Computed values

When GeZr3O8 in #115 is calculated with MACE-MPA-0 (machine-learned potential), the lowest optical phonon at the zone centre (negative if imaginary) is -136.4 cm⁻¹. We ran PBE+D3(BJ) on ZnSnO2 in #99 and found that its lowest optical phonon at the zone centre (negative if imaginary) is 145.0 cm⁻¹. We ran PET-OMAD-S (machine-learned potential) on TaPb2CGe2 in #156 (remark: doubtful: it relaxed to a cell whose proportions differ from the given one's by over 8%) and found that its lowest optical phonon at the zone centre (negative if imaginary) is -87.66 cm⁻¹. We ran MACE-MPA-0 (machine-learned potential) on Zn3Cd3STe5 in #47 and found that its lowest optical phonon at the zone centre (negative if imaginary) is -137.5 cm⁻¹. We ran MEAM (force field) on Co5Pd3 in #187 and found that its lowest optical phonon at the zone centre (negative if imaginary) is 43.51 cm⁻¹. When Sr2ZrTiO6 in #123 (P = 5 GPa) is calculated with DFT (PBE), the lowest optical phonon at the zone centre (negative if imaginary) is -232.7 cm⁻¹. When double perovskite Ba2YTaO6 in #225 is calculated with PET-OMAD-S (machine-learned potential), the lowest optical phonon at the zone centre (negative if imaginary) is -88.75 cm⁻¹. We ran SevenNet-0 (machine-learned potential) on Ruddlesden-Popper Sr2SnO4 in #139 ((100) biaxial strain, ε = +2.4%) and found that its lowest optical phonon at the zone centre (negative if imaginary) is 48.72 cm⁻¹. We ran MACE-MPA-0 (machine-learned potential) on Y2RhZn in #123 ((001) biaxial strain, ε = -1.5%) and found that its lowest optical phonon at the zone centre (negative if imaginary) is 83.35 cm⁻¹. We ran GFN1-xTB (tight binding) on SiGe in #156 ((0001) biaxial strain, ε = +0.8%) and found that its lowest optical phonon at the zone centre (negative if imaginary) is 48.40 cm⁻¹. When orthorhombic LiInSe2 ((010) biaxial strain, ε = -1%) is calculated with DFT (PBEsol), the lowest optical phonon at the zone centre (negative if imaginary) is 39.16 cm⁻¹, the mean electronic relative permittivity is 5.967 and the long-wavelength refractive index (mean over directions) is 2.443. When LiInSe2 (Pna21) is measured, the refractive index is 2.6035 (single crystal, at 500 nm, greatest principal value, as-grown crystal, n_Z). When HfWN in Cm is calculated with PET-MAD-S 1.6 (machine-learned potential), the lowest optical phonon at the zone centre (negative if imaginary) is 87.66 cm⁻¹. We ran PET-OMAD-S (machine-learned potential) on Sn3Sb2Te6 in #12 and found that its lowest optical phonon at the zone centre (negative if imaginary) is -65.74 cm⁻¹. When LiNbO3 in #160 is calculated with DFT (PBE), the lowest optical phonon at the zone centre (negative if imaginary) is 152.9 cm⁻¹, the mean electronic relative permittivity is 4.765, the long-wavelength refractive index (mean over directions) is 2.183 and the birefringence (extraordinary less ordinary index) is -0.155. In the lab, LiNbO3 (R3c) shows an electronic permittivity of 4.5 (single crystal, at 1060 nm, square of refractive index at 1.06 um), a refractive index of 2.31 (average) and a size of the birefringence of 0.0919 (single crystal, at 600 nm). When Ca2AlNbS6 in #146 is calculated with PET-OMat-S (machine-learned potential), the lowest optical phonon at the zone centre (negative if imaginary) is 103.4 cm⁻¹. When rutile HfO2 ((001) biaxial strain, ε = -1.5%) is calculated with PET-OMat-S (machine-learned potential), the lowest optical phonon at the zone centre (negative if imaginary) is 93.56 cm⁻¹. We ran DFT (PBEsol) on Ga4PAs3 in #38 ((001) biaxial strain, ε = -1.5%) and found that its lowest optical phonon at the zone centre (negative if imaginary) is 56.41 cm⁻¹. When PbAs2Se2Te2 in R-3m is calculated with r2SCAN+rVV10, the lowest optical phonon at the zone centre (negative if imaginary) is 33.16 cm⁻¹. When Sr2AuGaO4 in P4/mmm is calculated with SevenNet-0 (machine-learned potential), the lowest optical phonon at the zone centre (negative if imaginary) is -61.72 cm⁻¹. When CdSnO2 in #99 (P = 1 GPa) is calculated with CHGNet 0.3.0+D3(BJ) (machine-learned potential) (remark: doubtful: it relaxed to a cell whose proportions differ from the given one's by over 8%), the lowest optical phonon at the zone centre (negative if imaginary) is 103.9 cm⁻¹. When VFeSb in F-43m is calculated with MACE-MPA-0 (machine-learned potential), the lowest optical phonon at the zone centre (negative if imaginary) is 183.8 cm⁻¹. We ran PBE+D3(BJ) on Sn2CO2 in I-4m2 and found that its lowest optical phonon at the zone centre (negative if imaginary) is 89.19 cm⁻¹. When Ti2InC MAX phase (P = 12 GPa) is calculated with DFT (PBEsol), the lowest optical phonon at the zone centre (negative if imaginary) is 77.37 cm⁻¹. When TaNb5Mo6Al4 in #5 is calculated with SevenNet-l3i5 (machine-learned potential), the lowest optical phonon at the zone centre (negative if imaginary) is 73.99 cm⁻¹.